First-principles data

formula  space group  system  functional  remark  result
Hf₃TiCN₃  Pmmm, No. 47  -  HSE06 hybrid DFT  doubtful: it includes the strain energy of another functional's geometry  E_f -1.70 eV per atom
PtAl₄Sn  P4/mmm, No. 123  -  PET-OMat-S (machine-learned potential)  -  compression modulus 78 GPa
KMgZnBO₃Cl₂  R3, No. 146  -  HSE06 hybrid DFT  -  computed bandgap 5.96 eV
AgAlGeSe₄  I4̄, No. 82  -  r²SCAN+D3(BJ)  doubtful: it includes the strain energy of another functional's geometry  E_f -0.54 eV per atom
Na₂PbS₂  P3̄m1, No. 164  -  DFT (PBEsol)  -  εs 34.8
CaMnSi₂O₆  R3̄, No. 148  -2% axial strain in the [112̄0] direction  DFT (PBEsol)  -  lowest ω_opt(Γ) (< 0 if imaginary) 101.4 cm-1
Cu₂Ag  P3̄m1, No. 164  -  PBEsol+D3  -  mean atomic volume 12.8 Å^3/atom
ordered Hf₀.₅Ti₀.₅Au  P4mm, No. 99  under an applied pressure of 2.5 GPa  PET-OMat-S (machine-learned potential)  -  lowest ω_opt(Γ) (< 0 if imaginary) 96.13 cm-1